Calculated properties

r²SCAN+D3(BJ) run on Al3As4In2P [No. 160], neutral vacancy on the Al sublattice (V_Al) (next to 3 As and 1 P), 40-atom cell, from the pure elements finished: formation energy E_f = 4.32 eV